Calculated properties

Task: estimate the r²SCAN result for an O atom (bonded to 3 In; 4.00 Å from the defect) at an O vacancy with one H 3.3 Å away (charge -1; as H on metal; the missing O was bonded to 2 Ga and 1 Zn; the metals nearest to the vacant site are Ga at 1.6 Å, In at 2.0 Å, Ga at 2.2 Å, Zn at 3.3 Å and In at 3.7 Å) in amorphous In-Ga-Zn oxide (In:Ga:Zn = 10:1:1) (remark: such values missed their lab check; a learned potential made the glass; it may ionize in a larger cell; metals trap two of the electrons, and in HSE06 such forms are almost never as stable as charge +1; includes a lasting rearrangement of the glass).
Answer: ¹⁷O quadrupole coupling constant (C_Q) 4.73 MHz and asymmetry ηQ of the quadrupole coupling tensor 0.61

Q: What does r2SCAN ΔSCF on r2SCAN+rVV10 geometries give for an N atom (bonded to 2 C and Si, and to Si of the surface) of intact adsorbed SiMe2(NMe2)2 on bare Si0.5Ge0.5(100), with buckled dimers (p(2×2)) (coverage 0.82 per nm²) (remark: not checked against measurements; one random arrangement of the alloy; at best metastable, as a reacted form is lower)?
A: The change in N 1s binding energy from that of N bonded to one Si and 2 C in bis(dimethylamino)dimethylsilane vapour is 1.49 eV, the N 1s core-level shift in the initial-state approximation, referenced to N bonded to 2 C and Si in gaseous Me2Si(NMe2)2 is 3.69 eV and the relaxation part of the N 1s BE shift with respect to N bonded to 2 C and one Si in gas-phase BDMADMS is -2.20 eV.

Q: What does r²SCAN give for a free-standing 1.28 nm diameter [110] nanowire of HfN (hafnium nitride) (space group Fm-3m) (36 atoms per unit cell, composition Hf18N18, T = 300 K, transport along the wire axis) (remark: not checked against measurements; magnetic here, unlike the bulk, perhaps spuriously; another spin state competes)?
A: The ballistic conductance at -0.2 eV relative to the Fermi level is 5.21 G₀, the ballistic conductance at -0.1 eV relative to the Fermi level is 4.10 G₀, the ballistic conductance at +0.1 eV relative to the Fermi level is 4.41 G₀ and the ballistic conductance at +0.2 eV relative to the Fermi level is 6.34 G₀.

Task: estimate the r²SCAN result for an In atom (bonded to 6 O; 3.77 Å from the defect) at an O vacancy (charge +2; the missing O was bonded to 2 In and 1 Ga; nearest metals Ga at 2.0 Å, In at 2.3 Å, In at 2.5 Å, Ga at 2.7 Å and In at 3.0 Å) in amorphous oxide of In and Ga in the atomic ratio 2:1 (remark: not checked against measurements; a learned potential made the glass; without the cell's charged background, about 0.2 eV higher per unit of positive charge; with the core hole its sign may differ).
Answer: ΔEB(In 1s, initial state) with respect to the pristine-film In average 0.14 eV and In 1s binding energy shift in the initial-state approximation, relative to the same atom without the defect 0.14 eV

Task: estimate the ωB97M-V//ωB97X-D3(BJ) result for dissociative ionization of gaseous SeCl(NiPr2) into Se(NiPr2) + Cl⁺ + 2 e⁻ by electron impact (remark: not checked against measurements).
Answer: thermochemical threshold at 0 K 15.50 eV

Task: estimate the GGA-PBEsol result for the band of the Si-O stretch of OH bonded to Hf and Si (one mode per cell) at the reacting site after the step Hf-O-H* + Ti(OMe)4 → Hf-O-Ti(OMe)3* + MeOH (earlier: HfCl4 binds at O-H and loses Cl as HCl, then H2O replaces the grafted group's Cl with OH, releasing HCl (three times)) on α-cristobalite SiO2(101) surface with 4.9 single silanol groups per nm² (lateral cell size 1.6 nm²) (remark: not checked against measurements; the product may have lower forms).
Answer: infrared intensity per cell for polarization perpendicular to the surface 43 km/mol

Task: estimate the BEEF-vdW on rescaled rev-vdW-DF2 geometries result for substitutional W on one Al site 2.9 Å below the Al-terminated NiAl(100) surface (remark: the same calculation in rev-vdW-DF2 missed its lab check on pure metals; the clean slab may be magnetic).
Answer: W_Al defect formation energy with chemical potentials from solid W and solid Al 2.38 eV

Task: estimate the CCSD(T)//ωB97X-D3(BJ) result for the gas-phase protolysis TiF4 + HBr → TiBrF3 + HF (remark: the same calculation in ωB97M-V missed its lab check on transition metals' reaction enthalpies).
Answer: ΔHr(T = 298 K) 23.4 kJ/mol

Task: estimate the r²SCAN result for an O atom (neighbours In at 2.02 Å (which has 4 O), In at 2.08 Å (5 O), In at 2.32 Å (6 O), In at 2.44 Å (6 O); 2.48 Å from the defect) at an O vacancy (charge +2; the missing O was bonded to 3 In; nearest metals In at 2.3 Å, In at 2.3 Å, In at 2.4 Å, Zn at 3.1 Å and In at 3.6 Å) in amorphous In-Zn oxide (In:Zn = 2:1) (remark: not checked against measurements; a learned potential made the glass; without the cell's charged background, about 0.2 eV higher per unit of positive charge; with the core hole its sign may differ).
Answer: ΔEB(O 1s, initial state) with respect to the pristine-film O average 0.75 eV and O 1s binding energy shift in the initial-state approximation, relative to the same atom without the defect 0.79 eV

Q: What does GGA-PBEsol give for the Σ = 5 (210) symmetric tilt boundary about [001] in fcc copper decorated with substitutional manganese (Mn at one atom per 0.14 nm² of GB, loading along the GB normal at 0 K, no Poisson relaxation, 30-site bicrystal cell, narrowest dimension 3.6 Å, GB separation 12 Å, strain from clean bicrystal length L0, σ > 0 in tension) (remark: not fully relaxed)?
A: The normal stress under 23.25% tensile strain is 14.0 GPa and the normal stress under 24% tensile strain is 13.9 GPa.

Task: estimate the LAK on r2SCAN geometries result for an O atom (bonded to 2 In and 2 Zn; 2.85 Å from the defect) at an O vacancy (charge 0; the missing O was bonded to 1 In and 2 Ga; nearest metals In at 1.5 Å, Ga at 1.6 Å, Ga at 2.4 Å, Zn at 2.7 Å and In at 3.4 Å) in a-In–Ga–Zn–O with cation ratio In:Ga:Zn = 3:1:1 (remark: such values missed their lab check; a learned potential made the glass).
Answer: ¹⁷O quadrupole coupling constant (C_Q) 2.68 MHz

Q: What does HSE give for a gold interstitial in CdI2-type hafnium disulfide?
A: The nearest-neighbor Au-S distance (charge state +3) is 2.41 Å, the nearest-neighbor Au-S distance (charge state +2) is 2.51 Å and the nearest-neighbor Au-S distance (charge state +1) is 2.61 Å.

Task: estimate the G0W0@ωB97X-D3(BJ)//ωB97X-D3(BJ) result for gaseous IO2 (name: iodine dioxide) (remark: not checked against measurements).
Answer: vertical ionization energy from occupied level 1 (counted from the HOMO, degenerate levels as one) 10.0 eV, vertical ionization energy from occupied level 2 (counted from the HOMO, degenerate levels as one) 10.9 eV, vertical ionization energy from occupied level 3 (counted from the HOMO, degenerate levels as one) 11.5 eV, vertical ionization energy from occupied level 4 (counted from the HOMO, degenerate levels as one) 11.9 eV, vertical ionization energy from occupied level 5 (counted from the HOMO, degenerate levels as one) 12.5 eV and vertical ionization energy from occupied level 6 (counted from the HOMO, degenerate levels as one) 13.9 eV

Q: What does r2SCAN ΔSCF on r2SCAN+rVV10 geometries give for a surface Zr atom (bonded to 6 O, and to O of the adsorbate; 1.2 Å below the adsorbate-free surface's top heavy atom) beside intact adsorbed SiMe3(OMe) on hydroxylated m-ZrO2(-111) slab with 4.5 bridge-bonded OH per nm² of surface (areal coverage of 0.75 per square nanometer) (remark: its lab check passed, but had no case like this; a bond of the surface opens; less sure for a transition metal in a compound)?
A: The EB(Zr 3d5/2) − EB(substrate Zr 3d5/2) is 0.35 eV, the initial-state Zr 3d5/2 chemical shift referenced to the substrate signal is 0.29 eV and the Zr 3d5/2 core-level shift from the substrate line (final-state part only) is 0.06 eV.

Q: What does r2SCAN+rVV10 give for the reaction Hf(CH3)* + F* + Al(CH3)3(g) → Hf(CH3)2* + AlF(CH3)2(g) at a top Hf atom (originally bonded to 6 F) on (-111) HfF4 surface (lateral cell area of 1.78 nm²) (remark: not checked against measurements)?
A: The reaction energy of the ligand's uptake is 0.32 eV.

Task: estimate the PBE0-D3(BJ)/SMD//B3LYP-D4 result for the aqueous cleavage of the Si-N bond of Si(SiH3)(NH2)2-NHSiH3 (a cluster model of silicon-rich nitride) by HF with H3O⁺ (3 further explicit waters, etchant at 1 mol/L, its parts already together, an alternative to the lowest path found, associative path) (remark: this method missed its lab check; rough, as a constrained structure stands in for a saddle; ωB97M-V's Si-N barriers are far below those from measured etch rates).
Answer: activation free energy at 25 °C (largest rise from the reactants or any earlier minimum) 47.7 kJ/mol